Simulation summary

NH3* dissociation to NH2* + H* on N(CH3)2/Mo(321) with 3.6 N(CH3)2 species/nm², slab area 1.11 × 10⁻¹⁴ cm² per cell / harmonic transition-state theory on optB88-vdW//rev-vdW-DF2 (remark: the same calculation in rev-vdW-DF2 missed its lab check on clean surfaces' barriers; any barrier to entering the layer is left out) / log10 of the reactive sticking coefficient at 300 °C, neglecting site blocking by the layer -2.1
reaction Ru(Me-amd)2(CO)2* → Ru(CH3NC(CH2)NCH3)(Me-amd)(CO)2* + H* on Ru(10-11), Me-amd: N,N'-dimethylacetamidinate / harmonic transition-state theory on RPBE//rev-vdW-DF2 / log10 of the probability of reaction per surface impingement from the gas at 300 °C -2.3